{"formula": "Fm-3m Ag(111) on R-3 MgTiO3(0001)", "xc": "r²SCAN+rVV10", "minimum interfacial distance [Å]": 2.75, "interface dipole potential step ΔV [eV]": 1.08}